Computed values

We ran r2SCAN on amorphous indium tin zinc oxide (In:Sn:Zn = 1:1:1 in atomic ratio) with interstitial hydrogen (H bound to Zn/Sn at 1.74/1.78 Å, q = -1, no O closer to H than the one at 2.44 Å) (remark: a learned potential made the glass; this method's wavenumbers just missed their lab check) and found that its highest harmonic wavenumber of H is 1704 cm-1 and its Bader charge of H is -0.40 e.
We ran r2SCAN on an O vacancy with one H inside, in amorphous InGeO (cation ratio In:Ge = 5:1) (q = -1, H bound to 3 In at 1.81/2.08/2.26 Å, closest H···O contact 2.32 Å) (remark: a learned potential made the glass; this method's wavenumbers just missed their lab check) and found that its highest harmonic wavenumber of H is 1539 cm-1 and its Bader charge of H is -0.50 e.
We ran r2SCAN on amorphous indium tungsten zinc oxide (In:W:Zn = 3:1:2 in atomic ratio) with interstitial hydrogen (q = -1, H–Zn = 1.60 and 1.79 Å, nearest O at 2.42 Å from H) (remark: a learned potential made the glass; this method's wavenumbers just missed their lab check) and found that its highest harmonic wavenumber of H is 1618 cm-1 and its Bader charge of H is -0.38 e.